{"compound": "TaN (tantalum nitride)", "space_group": "P-6m2, #187", "system": "Ge_{Ta}, chemical-potential range limited by precipitation of the pure elements or by vacancies forming spontaneously, without other compounds as competing phases", "method": "RPBE on r2SCAN geometries", "remark": "not checked against measurements", "defect formation energy of dissolved Ge, Ta-rich chemical potentials, bulk Ge reference [eV]": 4.20, "defect formation energy of dissolved Ge, N-rich chemical potentials, bulk Ge reference [eV]": 2.31}
{"compound": "NbSi2 (niobium disilicide)", "space_group": "P6222, #180", "system": "Y_{Si}, chemical-potential range limited by precipitation of the pure elements or by vacancies forming spontaneously, without other compounds as competing phases", "method": "RPBE on r2SCAN geometries", "remark": "not checked against measurements", "defect formation energy of dissolved Y, Nb-rich chemical potentials, bulk Y reference [eV]": 2.00, "defect formation energy of dissolved Y, Si-rich chemical potentials, bulk Y reference [eV]": 2.79}
{"compound": "TiSi2 (titanium disilicide)", "space_group": "Cmcm, #63", "system": "Cr_{Ti}, chemical-potential range limited by precipitation of the pure elements or by vacancies forming spontaneously, without other compounds as competing phases", "method": "PBEsol on r2SCAN geometries", "remark": "not checked against measurements", "defect formation energy of dissolved Cr, Ti-rich chemical potentials, bulk Cr reference [eV]": 2.03, "defect formation energy of dissolved Cr, Si-rich chemical potentials, bulk Cr reference [eV]": 0.01}
{"compound": "NbAl3", "space_group": "I4/mmm", "system": "Y on Al's site, the lowest of the inequivalent sites", "method": "RPBE on r2SCAN geometries", "remark": "not checked against measurements", "Y impurity formation energy, referenced to bulk Y and bulk Al [eV]": 1.73}
{"compound": "Ru atom inserted into amorphous TeO2", "system": "charge q = -1, E_F − E_VBM = E_g/2, mean of the per-cell minimum-energy sites", "method": "HSE06 on r2SCAN geometries", "remark": "not checked against measurements; a learned potential made the glass", "solution energy relative to an isolated Ru atom [eV]": -3.53}
{"compound": "Pd2Si (palladium silicide)", "space_group": "P-62m, #189", "system": "Ir_{i}", "method": "RPBE on r2SCAN geometries", "remark": "not checked against measurements; it pushes an atom of Pd off its site", "heat of solution of Ir from bulk iridium [eV]": 0.45}
{"compound": "TiN (titanium nitride)", "space_group": "Fm-3m, #225", "system": "In_{N}", "method": "PBEsol on r2SCAN geometries", "remark": "not checked against measurements", "defect formation energy of dissolved In, chemical potentials set by bulk In and N2 [eV]": 11.10}
{"compound": "WC (tungsten carbide)", "space_group": "P-6m2, #187", "system": "K_{W}", "method": "RPBE on r2SCAN geometries", "remark": "not checked against measurements; may not be converged with the cell's size", "K impurity formation energy, referenced to bulk K and bulk W [eV]": 11.05}
{"compound": "Ni2Al3", "space_group": "P-3m1, #164", "system": "W_{Ni}, chemical-potential range limited by precipitation of the pure elements or by vacancies forming spontaneously, without other compounds as competing phases", "method": "PBEsol on r2SCAN geometries", "remark": "not checked against measurements", "defect formation energy of dissolved W, Ni-rich chemical potentials, bulk W reference [eV]": 3.81, "defect formation energy of dissolved W, Al-rich chemical potentials, bulk W reference [eV]": 2.26}
{"compound": "MoP (molybdenum phosphide)", "space_group": "P-6m2, #187", "system": "Fe_{i}", "method": "r2SCAN", "remark": "not checked against measurements", "heat of solution of Fe from bulk iron [eV]": 3.58}
{"compound": "MoN (molybdenum mononitride)", "space_group": "Pnma, #62", "system": "F_{i}, lowest-energy site, F coordinated by 3 Mo and 4 N, host N atoms relaxed off their lattice sites, F2(g) reference", "method": "r2SCAN", "remark": "not checked against measurements; the defect's cell may have distorted, which slightly raises its energy", "heat of solution without zero-point correction [eV]": 1.46, "ZPE-corrected solution energy [eV]": 1.52}
{"compound": "Ru2Al3", "space_group": "I4/mmm, #139", "system": "bound C–vacancy pair, with the vacancy on the Al site,, Al vacancy plus C, lowest of the inequivalent sites, 4 Ru and 1 Al around it, vacancy formation energy included, C from diamond, removed Al relative to pure Al", "method": "r2SCAN", "remark": "not checked against measurements", "heat of solution without zero-point correction [eV]": 2.76}
{"compound": "VSi2", "space_group": "P6222", "system": "N trapped at a vacancy of V, N next to 4 Si, including the vacancy's formation, N taken from N2 gas, removed V referred to the pure element", "method": "r2SCAN", "remark": "not checked against measurements", "heat of solution without zero-point correction [eV]": 4.32, "ZPE-corrected solution energy [eV]": 4.33}
{"compound": "amorphous BN (sp²-bonded) containing one interstitial Sr atom", "system": "in the 0 charge state, mean over the most stable site of each cell", "method": "PBEsol on r2SCAN geometries", "remark": "not checked against measurements; the glass is a bond-switching model; charge or spin leaves the guest in some cells; the glass settled further in some cells", "insertion energy relative to bulk Sr [eV]": -2.45, "solution energy relative to an isolated Sr atom [eV]": -4.26}
{"compound": "Ti5Si3", "space_group": "P63/mcm", "system": "interstitial Cl, most stable site, Cl next to 6 Ti, Cl taken from HCl with release of H2", "method": "RPBE on rescaled r2SCAN geometries", "remark": "not checked against measurements", "heat of solution without zero-point correction [eV]": -0.14, "ΔE_sol (with r2SCAN ZPE correction) [eV]": -0.13}